DFT results

potassium difluoroiodate (space group Pca21); r2SCAN; bulk modulus B0: 23 GPa
Sc3SiN (space group Cmcm); r2SCAN; bulk modulus B0: 115 GPa
GaPOS3 (space group P1); r2SCAN; bulk modulus B0: 28 GPa
CrRh6Al (space group P4/mmm); r2SCAN; bulk modulus B0: 238 GPa
Y3Te2S2 (space group C2/m); r²SCAN+rVV10; bulk modulus B0: 57 GPa
LaMgGeF (space group P4/nmm); r2SCAN; bulk modulus B0: 75 GPa
La3Si6N11 (space group P4bm); r2SCAN; bulk modulus B0: 163 GPa
BeZnGe2As4 (space group I-4); r2SCAN; bulk modulus B0: 73 GPa
Ti4CuN2 (space group Cmcm); r2SCAN; bulk modulus B0: 205 GPa
TiNbCuAu (space group P4mm); r2SCAN; bulk modulus B0: 172 GPa
Sc4Cu2AgZn (space group R-3m); r2SCAN; bulk modulus B0: 90 GPa
Ta5W4Zn (space group P4/mmm); r2SCAN; bulk modulus B0: 234 GPa